tetragonal ordered AlAs$_{0.5}$P$_{0.5}$ (space group P-4m2, no. 115), neutral arsenic vacancy defect (VAs), 32-atom cell by GGA-PBE -> mean outward relaxation of the nearest neighbours around the defect -0.266 Å, greatest distance moved by any host atom 0.370 Å
rhombohedral CoAl (cobalt aluminide) (space group R-3m, no. 166) by r2SCAN meta-GGA -> volume per atom 11.2 A^3/atom
hexagonal Hf$_3$Sb (space group P6$_3$/mmc, no. 194), (0001)-oriented surface, 10.3 Å film by GGA-PBEsol (remark: doubtful: it includes the strain energy of another functional's geometry) -> surface energy 1.31 J/m2
rhombohedral ordered Cd$_{0.5}$Hg$_{0.5}$S (space group R3m, no. 160), aluminum incorporated on the cadmium sublattice (AlCd), 1 in 7 by GGA-PBEsol -> lattice constant a 4.142 Å, unit cell dimension c 20.11 Å, average bond length at the dopant site (4 nearest neighbors) 2.294 Å, change in cell volume per atom -0.607 %
rutile-type ruthenium(IV) oxide, (100)-oriented surface, 8.9 Å film by MACE-MPA-0 (machine-learned potential) -> surface energy 1.32 J/m2
monoclinic Hf$_3$ZrTi$_2$N$_6$ (space group Pm, no. 6) by GGA-PBE -> DOS within ~0.4 eV of E$_F$ 0.352 states/eV per atom
monoclinic Nb$_6$BC$_3$ (space group C2, no. 5), neutral boron-on-carbon antisite (BC) (next to 1 C and 8 Nb), 30-atom cell, from the pure elements by r²SCAN+D3(BJ) -> E$_{form}$ -1.17 eV
L12 MnPt$_3$, (111)-oriented surface, 4.5 Å film by GGA-PBEsol -> work function φ 5.28 eV
K2CaC2O6 (space group R-3m), Sr substituting for K, 25% Sr by r2SCAN meta-GGA -> total magnetization of the cell 1 μ_B, highest spin magnetic moment among all atomic sites 0.178 μ_B
HgSnNP (space group P3m1), (11-20) surface, 3.9 Å film by GGA-PBE -> mean distance to the closest neighbouring atom 2.127 Å, geometric slab thickness excluding atomic radii 2.800 Å, closest atom–atom distance 1.965 Å
monoclinic Cu$_2$NI (space group C2, no. 5), (100)-oriented surface, 9.4 Å film by GGA-PBEsol -> work function φ 5.50 eV
GeSiO4 (space group Cmmm), (010) surface, 6.1 Å film by HSE03 -> theoretical lowest direct bandgap 4.094 eV
cubic Cs$_2$SiF$_6$ (cesium fluorosilicate) (space group Fm-3m, no. 225), (110)-oriented surface, 6.3 Å film by r²SCAN+rVV10 -> EA 0.76 eV
wurtzite zinc oxide, fluorine incorporated on the oxygen sublattice (FO), 1 in 18 by PBE+D3 -> theoretical largest energy gap near the Fermi level 0.703 eV, theoretical ε(lowest unoccupied) − ε(highest occupied) 0.000 eV; vs expt.: undoped ZnO (wurtzite, P63mc): band gap = 3.2 eV
monoclinic Ta$_3$Nb$_4$VC$_5$N$_3$ (space group Cm, no. 8) by MACE-MPA-0 (machine-learned potential) -> G$_H$ 90.19 GPa, Hill-averaged Young's modulus 245.5 GPa, max. Γ phonon freq. (computed cell) 548.8 1/cm, energy of mixing ΔE$_{mix}$ (reference states: Ta$_3$Nb$_4$VN$_8$ and Ta$_3$Nb$_4$VC$_8$, both in space group Cm) 41.63 meV/atom, Poisson's ratio (Hill) 0.361, longitudinal wave velocity of the polycrystalline aggregate 6.471 km s⁻¹
orthorhombic AuInSn (space group Amm2, no. 38) by MACE-MPA-0 (machine-learned potential) -> ΔH$_f$ -0.20 eV atom⁻¹
rhombohedral CdSnP$_2$ (cadmium tin phosphide) (space group R3m, no. 160) by MACE-MPA-0 (machine-learned potential) -> K$_0$ 53 GPa
orthorhombic ThIr (space group Cmcm, no. 63), zinc incorporated on the iridium sublattice (ZnIr), 1 in 12 by GGA-PBEsol -> substitution energy 1.40 eV
In3TeSeS (space group Cm), free-standing 2D crystal, number of layers: 1 by PBE+D3(BJ) (remark: doubtful) -> directionally averaged hole effective mass (harmonic mean) 0.276 m₀
monoclinic gallium(III) oxide, (100)-oriented surface, 6.0 Å film by revPBE -> ionization potential 6.91 eV
HfTa2C3 (space group I4/mmm), (001) surface, 6.7 Å film by rev-vdW-DF2 -> surface energy 2.14 J/m2
monoclinic Ga$_4$Al$_4$P$_5$As$_3$ (space group Cm, no. 8), carbon incorporated on the phosphorus sublattice (CP) (site 2 of 5), 1 in 10 by PW91 (remark: doubtful: it includes the strain energy of another functional's geometry) -> substitution energy 2.68 eV
cubic LiMgPdHg (space group F-43m, no. 216), zinc incorporated on the mercury sublattice (ZnHg), 1 in 8 by GGA-PBE -> lattice constant a 6.489 Å, average bond length at the dopant site (8 nearest neighbors) 2.709 Å, change in cell volume per atom -1.415 %
rhombohedral WCrN$_2$ (space group R3, no. 146) by r2SCAN meta-GGA -> ΔH$_f$ -0.36 eV atom⁻¹